First-principles data

* cubic CaMnCr4Se8 (space group F-43m, cubic): r2SCAN meta-GGA hole effective mass (harmonic mean over directions) 0.817 m₀, largest local spin magnetic moment μ_spin 4.441 Bohr magnetons
* orthorhombic SnSi4Ge5 (space group Imm2, orthorhombic): HSE06 hybrid DFT hole effective mass (harmonic mean over directions) 0.159 m₀
* orthorhombic Ca4NPSe (space group Cmcm, orthorhombic): r²SCAN+D4 hole effective mass (harmonic mean over directions) 0.394 m₀
* monoclinic LuBiO4 (space group C2/c, monoclinic): DFT (PBEsol) hole effective mass (harmonic mean over directions) 2.497 m₀, arithmetic mean of the Voigt and Reuss shear moduli 57.24 GPa, VRH-averaged elastic modulus E 151.6 GPa, Poisson's ratio (Voigt–Reuss–Hill average) 0.324, isotropic aggregate V_P 4.731 km s⁻¹, speed of sound (shear waves, polycrystal) 2.414 km s⁻¹
* rhombohedral SrPH (space group R3m, rhombohedral): DFT (PBEsol) hole effective mass (harmonic mean over directions) 0.301 m₀, arithmetic mean of the Voigt and Reuss shear moduli 24.98 GPa, VRH-averaged elastic modulus E 62.28 GPa, c11 76.76 GPa, c12 27.55 GPa
* monoclinic BaZrAsPO8 (space group Cm, monoclinic): r2SCAN meta-GGA (remark: doubtful) hole effective mass (harmonic mean over directions) 4.313 m₀
* MgTl2SeSTe2 (space group P1): DFT-LDA hole effective mass (harmonic mean over directions) 0.118 m₀
* CdZnSi2As4 (space group I-4): TPSS hole effective mass (harmonic mean over directions) 0.173 m₀
* Cs2LiIrCl6 (space group Fm-3m): optB88-vdW hole effective mass (harmonic mean over directions) 2.405 m₀
* orthorhombic Ga3AlAsSb3 (space group Pmm2, orthorhombic): r2SCAN meta-GGA hole effective mass (harmonic mean over directions) 0.108 m₀
* SrSn2N2 (space group R-3m): rev-vdW-DF2 hole effective mass (harmonic mean over directions) 0.259 m₀, arithmetic mean of the Voigt and Reuss shear moduli 26.65 GPa, VRH-averaged elastic modulus E 65.92 GPa, c11 133.2 GPa, c12 44.17 GPa
* monoclinic Mg3Zn3S2Se4 (space group Cm, monoclinic): PBEsol+U hole effective mass (harmonic mean over directions) 0.495 m₀
* rhombohedral CsLiH2 (space group R3m, rhombohedral): r2SCAN meta-GGA (remark: doubtful) hole effective mass (harmonic mean over directions) 0.959 m₀
* triclinic Cu2InAlSeS3 (space group P1, triclinic): r2SCAN meta-GGA hole effective mass (harmonic mean over directions) 0.552 m₀, highest Γ-point phonon frequency of the simulation cell 421.4 cm⁻¹, energy relative to the composition-weighted average of Cu2InAlS4 and Cu2InAlSe4 in their I-4 forms 3.785 meV/atom
* orthorhombic TlGa3O4Cl4 (space group Fmm2, orthorhombic): HSE06+D3(BJ) (remark: doubtful) hole effective mass (harmonic mean over directions) 1.998 m₀
* Li3PO4 (space group I-42m): HSE06 hybrid DFT (remark: doubtful) hole effective mass (harmonic mean over directions) 7.410 m₀